Calculated properties

| Compound | Space group | Case | Functional | Remark | Result |
|---|---|---|---|---|---|
| LuTaO4 | I41/amd, No. 141 | - | SCAN | - | hole conductivity effective mass (directional harmonic mean) 1.558 m_e; median optical transition energy E_med 9.252 eV |
| cubic KNbO3 | - | at 4 GPa | HSE06 | doubtful | hole conductivity effective mass (directional harmonic mean) 1.361 m_e |
| MgHCl | P63/mmc | +1.5% biaxial strain in the (11-20) plane | r²SCAN | - | hole conductivity effective mass (directional harmonic mean) 0.858 m_e; total energy per atom referenced to zero strain 1.337 meV/atom; mean in-plane stress (negative in compression) 0.779 GPa |
| double perovskite Sr2CoNbO6 | Fm-3m, No. 225 | - | r²SCAN | doubtful | hole conductivity effective mass (directional harmonic mean) 3.089 m_e |
| TiSn4S8Se2 | C2/m, No. 12 | - | r2SCAN+D3(BJ) | - | hole conductivity effective mass (directional harmonic mean) 0.443 m_e |
| cooperite (PtS) | - | - | r²SCAN | doubtful | hole conductivity effective mass (directional harmonic mean) 0.439 m_e |
| PbP2O6 | P-31m, No. 162 | at 7.5 GPa | GLLB-SC | - | hole conductivity effective mass (directional harmonic mean) 0.620 m_e |
| beta-Li3N | - | +1.5% shear strain between [11-20] and [1-100] | LDA | - | hole conductivity effective mass (directional harmonic mean) 1.187 m_e; total energy per atom referenced to zero strain 0.272 meV/atom; σ_shear 0.700 GPa |
| LuMoN3 | Ama2 | - | BEEF-vdW | - | hole conductivity effective mass (directional harmonic mean) 0.774 m_e; median optical transition energy E_med 4.571 eV |
| scheelite SrWO4 | - | +3% shear strain between [001] and [100] | GGA-PBEsol | doubtful | hole conductivity effective mass (directional harmonic mean) 2.406 m_e |
| CH4 | I-43m, No. 217 | at 1 GPa | r²SCAN | doubtful | hole conductivity effective mass (directional harmonic mean) 1.633 m_e |
| IrPTe | P21/c, No. 14 | - | GGA-PBEsol | - | hole conductivity effective mass (directional harmonic mean) 0.351 m_e; Hill shear modulus 92.82 GPa; Young's modulus (Voigt–Reuss–Hill average) 233.6 GPa; Voigt-Reuss-Hill Poisson ratio ν_VRH 0.258; longitudinal sound velocity v_l (polycrystalline) 5.277 km s⁻¹ |
| Pb2SnTi3O9 | Cmmm, No. 65 | - | LDA | - | hole conductivity effective mass (directional harmonic mean) 0.431 m_e |
| InTlF6 | R-3, No. 148 | - | HSE06 | doubtful | hole conductivity effective mass (directional harmonic mean) 1.906 m_e |
| AgAl3In2Se8 | P-4, No. 81 | - | GGA-PBEsol | - | hole conductivity effective mass (directional harmonic mean) 0.892 m_e; median optical transition energy E_med 4.769 eV |
| Ga5AlP2As4 | Pmm2, No. 25 | - | SCAN | - | hole conductivity effective mass (directional harmonic mean) 0.170 m_e |
| HZn2PS5 | P-1, No. 2 | - | r²SCAN | doubtful | hole conductivity effective mass (directional harmonic mean) 1.267 m_e |
| Ba5SrTi4O14 | Amm2, No. 38 | at 4.5 GPa | LAK | doubtful | hole conductivity effective mass (directional harmonic mean) 1.418 m_e |
| TaNb2VO10 | Cm | - | GGA-PBEsol | - | hole conductivity effective mass (directional harmonic mean) 2.571 m_e |
| Mg2NaAlTe4 | I-42m, No. 121 | - | r²SCAN | - | hole conductivity effective mass (directional harmonic mean) 0.514 m_e |
| C6H4ClN3 | P-1, No. 2 | at 1.5 GPa | r2SCAN+D3(BJ) | doubtful | hole conductivity effective mass (directional harmonic mean) 3.481 m_e |
| C16H4Cl4N4 | P-1, No. 2 | +1% biaxial strain in the (010) plane, other dimensions held | rVV10 | doubtful | hole conductivity effective mass (directional harmonic mean) 1.312 m_e |
| Cd3Zn3S2Se4 | Pm, No. 6 | - | GGA-PBEsol | - | hole conductivity effective mass (directional harmonic mean) 0.254 m_e |
| C4H5N3O2 | P1 | at 8 GPa | rVV10 | - | hole conductivity effective mass (directional harmonic mean) 1.249 m_e |